First-principles data

am-Ga2O3, O atom (bonded to 3 Ga; 3.78 Å from the defect) at an O vacancy holding one H (charge -1; as H on metal; the missing O was bonded to 3 Ga; nearest metals Ga at 1.3 Å, Ga at 1.6 Å, Ga at 2.6 Å, Ga at 3.5 Å and Ga at 3.5 Å) by r2SCAN meta-GGA (remark: not checked against measurements; a learned potential made the glass; metals trap two of the electrons, and in HSE06 such forms are almost never as stable as charge +1; without the cell's charged background, about 0.2 eV higher per unit of positive charge; with the core hole its sign may differ) → initial-state O 1s binding-energy shift (relative to its element's mean in the defect-free film) -0.16 eV, initial-state O 1s binding-energy shift (relative to the same atom without the defect) -0.26 eV
formation of [MoO3Cl]⁻ from [MoO3(OH)]⁻, Cl⁻ and H⁺ in aqueous solution with release of H2O by LC-ωPBE-D3(BJ)/SMD//B3LYP-D4 with no outer waters and a literature proton hydration energy (remark: not checked against measurements, and ωB97M-V/SMD's mean absolute error on binding constants is 8.1 log units) → log10 of the equilibrium constant at 25 °C 7.9